Computed values

## Pd3AgCu2Sn2 (Pm)
PET-OMAD-S (machine-learned potential) results
formation energy: -0.28 eV/atom

## 3R-WS2 (R3m), sheet, 1 layer
SevenNet-0+D3(BJ) (machine-learned potential) results
formation energy: -0.92 eV/atom